First-principles data

Al₅P₄Sb [I4̄] by DFT (PBEsol) -> bulk modulus 79 GPa
CdAl₄As₄S [R3m], +1% biaxial strain in the (10-10) plane by DFT (PBEsol) (remark: without LO-TO splitting) -> top optical phonon 438 cm-1